First-principles data

At the optB88-vdW//rev-vdW-DF2 level, cyclo[C(CH(CH₃)₂)CHCHC(CH₃)(O)CHCH]_ad → cyclo[C(C(CH₃)₂)CHCHC(CH₃)(O)CHCH]_ad + H_ad on the (10-11) surface of Ru (remark: the same calculation in rev-vdW-DF2 missed its lab check) shows an activation energy from the adsorbed reactant of 0.28 eV.